Simulation summary

- ThCr2Si2-type LaIr2Si2: r²SCAN net magnetic moment μ 0.00 μB per atom
- SiTe2 [Ibam]: rev-vdW-DF2 net magnetic moment μ 0.00 μB per atom
- LiFe8O12 [#1]: r²SCAN+U net magnetic moment μ 0.48 μB per atom
- Cu2InGaS4 [#82]: r²SCAN+rVV10 net magnetic moment μ 0.00 μB per atom
- PdSe2I6 [#2]: optB86b-vdW net magnetic moment μ 0.00 μB per atom
- Cu4P3Se4 [P-1]: r²SCAN net magnetic moment μ 0.00 μB per atom
- YMoO3 [#62]: r²SCAN+U+rVV10 net magnetic moment μ 0.00 μB per atom
- Mg5Pd [#189]: r²SCAN net magnetic moment μ 0.00 μB per atom
- PrTiGe [P4/nmm]: r²SCAN (remark: 4f moments left out; the magnetic order is undecided) net magnetic moment μ 0.00 μB per atom
- skutterudite-type nickel triphosphide: r²SCAN net magnetic moment μ 0.00 μB per atom
- MgAgBi [F-43m]: r²SCAN+rVV10 net magnetic moment μ 0.00 μB per atom
- C11H15BF2 [#2]: HSE06+D3 net magnetic moment μ 0.00 μB per atom
- BaAl2SiS6 [#1]: HSE06 net magnetic moment μ 0.00 μB per atom
- sodium oxide [#225]: r²SCAN net magnetic moment μ 0.00 μB per atom
- Hf2NbFe8Al [#160]: r²SCAN net magnetic moment μ 1.26 μB per atom
- CrIr3 [#221]: r²SCAN net magnetic moment μ 0.33 μB per atom
- Mg2ZnSe2S [#36]: r²SCAN net magnetic moment μ 0.00 μB per atom
- Ti3CN2 [#164]: r²SCAN net magnetic moment μ 0.00 μB per atom
- SrSi2 [P4332]: r²SCAN net magnetic moment μ 0.00 μB per atom
- Cu2CoO4 [#227]: r²SCAN net magnetic moment μ 0.10 μB per atom
- Cu2MgSiSe2S2 [#5]: r²SCAN+rVV10 net magnetic moment μ 0.00 μB per atom
- Ag2I3Br [#2]: r²SCAN+rVV10 net magnetic moment μ 0.00 μB per atom
- SrAuGa [#44]: r²SCAN net magnetic moment μ 0.00 μB per atom
- Ca5Y3S8 [#166]: r²SCAN net magnetic moment μ 0.00 μB per atom